Calculated properties

formula, symmetry, case, functional, remark, net p-electron spin within the atom's projector augmented-wave sphere [electrons]
tetragonal SrTiO3, I4/mcm, "Hg on Ti's site, charge -1, spin 1/2, about C1 symmetry, nucleus: O with 1 Ti at 1.76 Å, 1 Hg at 2.26 Å and 3 Sr at 2.48 to 2.88 Å, 2.26 Å from the atom with the most spin", HSE06, this charge is never the stable one; some of the distortion may be the host's own, -0.004
β-Ga2O3, C2/m, "Be on Ga's site next to Zr on Ga's site, charge +1, spin 1/2, on the Ga site with 4 O at a mean 1.84 Å and the Ga site with 6 O at a mean 2.00 Å, about C1 symmetry, nucleus: Be with 4 O at 1.60 to 1.87 Å, part of the defect, 1.87 Å from the atom with the most spin", HSE06, -, -0.005
monoclinic zirconia, P21/c, "Hf_{Zr}-Al_{Zr} complex, charge 0, spin 1/2, about C1 symmetry, nucleus: O with 1 Al at 1.85 Å and 2 Zr at 2.04 to 2.16 Å, 2.68 Å from the atom with the most spin", HSE06, "a lower, rearranged state exists", 0.026
monoclinic hafnium oxide, -, "Sc_{Hf}-F_{O} complex, charge +1, spin 1/2, on the O site with 3 Hf at a mean 2.08 Å, about C1 symmetry, nucleus: O with 3 Hf at 2.05 to 2.12 Å, 2.72 Å from the atom with the most spin", HSE06, -, 0.034